formula  symmetry  system  functional  remark  result
Al7As3P4  P1, triclinic  point defect P_i⁰, 28-atom cell  DFT (LDA)  doubtful  total spin magnetic moment of the cell 0.267 μ_B; max. atomic spin moment ms 0.030 μ_B
Co3Ge2Ru5Si6  P4mm, tetragonal  -  DFT-r2SCAN  doubtful  B0 242 GPa
ordered Sc0.5In0.5N  Pmc2_1, orthorhombic  (010)-oriented surface, 12.2 Å film  HISS  -  electron affinity (EA) 3.36 eV
SrRuP  P4/nmm  -  SevenNet-0 (machine-learned potential)  -  formation enthalpy -0.90 eV per atom
BiIn2Mg  P4/mmm, tetragonal  point defect Ge_In, 1 in 16  DFT-PBEsol  doubtful  density of states within about 0.4 eV of the Fermi energy 0.440 states/eV per atom
Ge3Te4  R-3m, rhombohedral  point defect Sn_Ge (site 1 of 2), 1 in 12  rVV10  doubtful  substitution energy -0.42 eV
HfNbWC3  P3m1  Sc substituting for Hf, 1 in 4  r2SCAN+D3(BJ)-ATM  -  density of states within about 0.4 eV of the Fermi energy 0.259 states/eV per atom
S4SiSr2  Ama2, orthorhombic  point defect V_Si⁰, 28-atom cell, from the pure elements  DFT-r2SCAN  -  formation enthalpy 5.00 eV
Co2ZnZr  Fm-3m, cubic  point defect V_Zr⁰, 32-atom cell, from the pure elements  DFT-r2SCAN  -  formation enthalpy 4.56 eV
ordered In0.75Al0.25As0.75Sb0.25  Pmm2, orthorhombic  point defect Al_Sb⁰, 32-atom cell  optB88-vdW  doubtful: the moment doesn't fit the electron count, so bands are partly filled on this k-mesh  computed energy separation between the highest filled and lowest empty states 0.000 eV
B6MoV2  P6/mmm, hexagonal  -  DFT-r2SCAN  -  a 5.229 Å; unit-cell parameter c 3.079 Å
α-P3N5  C2/c  O substituting for N (site 2 of 3), 1 in 20  DFT-r2SCAN  -  substitution energy -0.07 eV
Ca2Pt2Ge  Fdd2  (100) surface, 7.3 Å film  optB88-vdW  doubtful: it includes the strain energy of another functional's geometry  surface formation energy 1.22 J/m2
ordered SrPd2P1.5Sb0.5  P-4m2, tetragonal  point defect H_i⁰, 30-atom cell  DFT-r2SCAN  -  density of states within about 0.4 eV of the Fermi energy 0.430 states/eV per atom
AuCo2Cu2Hf3  Ama2, orthorhombic  -  DFT-HSE06  doubtful: it includes the strain energy of another functional's geometry  E_mix (ref. Hf3Co2Au3 and Hf3Co2Cu3, both P-62m) -16.20 meV atom⁻¹
Heusler HfNi2Al  Fm-3m  (110) surface, 10.6 Å film  DFT-HSE06  -  E_vac − EF 4.09 eV